First-principles data

| Crystal | Symmetry | Case | Method | Remark | Result |
|---|---|---|---|---|---|
| MoTaN2(11-20) | P-3m1 | 4.3-Å-thick slab | PBEsol+DMFT | - | largest lasting moment of a d shell in the paramagnet 0.273 μB; largest instantaneous moment of a d shell 1.764 μB; mass enhancement of the quasiparticles 1.162 |
| Ga2Mo2Hf(100) | P4/mbm | 10.3-Å-thick slab | PBEsol+DMFT | - | largest lasting moment of a d shell in the paramagnet 0.231 μB; largest instantaneous moment of a d shell 1.844 μB; mass enhancement of the quasiparticles 1.125 |
| MoReB4 | Cm | - | PBEsol+DMFT | - | largest lasting moment of a d shell in the paramagnet 0.041 μB; largest instantaneous moment of a d shell 1.717 μB; mass enhancement of the quasiparticles 1.031 |
| PdTiZr(100) | I4mm | 7.9-Å-thick slab | PBEsol+DMFT | - | largest lasting moment of a d shell in the paramagnet 0.366 μB; largest instantaneous moment of a d shell 1.710 μB; mass enhancement of the quasiparticles 1.144 |
| AlFeRuTi(110) | F-43m | 4.2-Å-thick slab | PBEsol+DMFT | - | largest lasting moment of a d shell in the paramagnet 1.293 μB; largest instantaneous moment of a d shell 2.062 μB; mass enhancement of the quasiparticles 2.450 |
| V2Ta3N5 | P-6m2 | C incorporated on the N sublattice (C_{N}) (site 1 of 3), sublattice concentration 1/20 | PBEsol+DMFT | - | largest lasting moment of a d shell in the paramagnet 0.111 μB; largest instantaneous moment of a d shell 1.694 μB |
| ordered MoVS1.5Te2.5 | P3m1 | - | PBEsol+DMFT | - | largest lasting moment of a d shell in the paramagnet 0.756 μB; largest instantaneous moment of a d shell 2.007 μB |
| Y2RhNiAl | - | (100) film, about 8 Å thick (on the ordered crystal's own axes), with In for the outermost Al | PBEsol+DMFT | - | largest lasting moment of a d shell in the paramagnet 0.064 μB; largest instantaneous moment of a d shell 1.178 μB; mass enhancement of the quasiparticles 1.074 |
| VHf2S4Se2 | C2/m | 2D sheet, layer count 2 | PBEsol+DMFT | - | largest lasting moment of a d shell in the paramagnet 1.161 μB; largest instantaneous moment of a d shell 1.929 μB; mass enhancement of the quasiparticles 2.443 |
| Nb2Cu3O8 | P-1 | - | PBEsol+DMFT | not the ground state | largest lasting moment of a d shell in the paramagnet 0.926 μB; largest instantaneous moment of a d shell 0.979 μB |
| Ti5C4O | R-3m | neutral C monovacancy (VC) (site 1 of 2), 40-atom host supercell | PBEsol+DMFT | - | largest lasting moment of a d shell in the paramagnet 0.145 μB; largest instantaneous moment of a d shell 1.539 μB |
| Ga5Mn2Hf | C2/m | - | PBEsol+DMFT | - | largest lasting moment of a d shell in the paramagnet 2.728 μB; largest instantaneous moment of a d shell 3.094 μB |
| Rh3ScSi7 | R-3c | Al incorporated on the Si sublattice (AlSi) (9-fold site), sublattice concentration 1/28 | PBEsol+DMFT | - | largest lasting moment of a d shell in the paramagnet 0.035 μB; largest instantaneous moment of a d shell 1.150 μB |
| PtTiS3O | Cm | - | PBEsol+DMFT | - | largest lasting moment of a d shell in the paramagnet 0.065 μB; largest instantaneous moment of a d shell 1.410 μB; mass enhancement of the quasiparticles 1.035 |
| SnVS4 | Imma | - | PBEsol+DMFT | - | largest lasting moment of a d shell in the paramagnet 0.908 μB; largest instantaneous moment of a d shell 1.913 μB |
| Ru8Ir | I4/mmm | - | PBEsol+DMFT | - | largest lasting moment of a d shell in the paramagnet 0.127 μB; largest instantaneous moment of a d shell 1.587 μB; mass enhancement of the quasiparticles 1.188 |
| TaSn2VTe8 | P2/m | - | PBEsol+DMFT | - | largest lasting moment of a d shell in the paramagnet 1.494 μB; largest instantaneous moment of a d shell 2.298 μB; mass enhancement of the quasiparticles 1.760 |
| Ti2TaGe6 | C222 | - | PBEsol+DMFT | - | largest lasting moment of a d shell in the paramagnet 0.062 μB; largest instantaneous moment of a d shell 1.632 μB; mass enhancement of the quasiparticles 1.084 |
| A15 PtTi3 | - | Au incorporated on the Ti sublattice (AuTi), sublattice concentration 1/24 | PBEsol+DMFT | - | largest lasting moment of a d shell in the paramagnet 0.198 μB; largest instantaneous moment of a d shell 1.644 μB |
| NiMg2S4 | Imma | - | PBEsol+DMFT | - | largest lasting moment of a d shell in the paramagnet 0.097 μB; largest instantaneous moment of a d shell 1.129 μB; mass enhancement of the quasiparticles 1.080 |
| Zn2NiCo | Fm-3m | - | PBEsol+DMFT | - | largest lasting moment of a d shell in the paramagnet 0.281 μB; largest instantaneous moment of a d shell 1.344 μB; mass enhancement of the quasiparticles 1.634 |
| HfNb3Mo2N6 | P3m1 | W substituting for Mo (site 2 of 2), 1 in 8 | PBEsol+DMFT | - | largest lasting moment of a d shell in the paramagnet 0.180 μB; largest instantaneous moment of a d shell 1.683 μB |
| TiGe | Cmcm | (001) surface, 5.5 Å film | PBEsol+DMFT | - | largest lasting moment of a d shell in the paramagnet 0.194 μB; largest instantaneous moment of a d shell 1.650 μB; mass enhancement of the quasiparticles 1.211 |
| ZnTiZr4(010) | Cmmm | 12.9-Å-thick slab | PBEsol+DMFT | - | largest lasting moment of a d shell in the paramagnet 0.325 μB; largest instantaneous moment of a d shell 1.692 μB; mass enhancement of the quasiparticles 1.052 |